Calculated properties

| Compound | Space group | Case | Functional | Density of states N(E) averaged over approximately EF ± 0.4 eV [states/eV per atom] |
|---|---|---|---|---|
| V6SnGe | Pm-3 | Zn substituting for Ge, 1 in 4 | vdW-DF3-opt1 | 1.362 |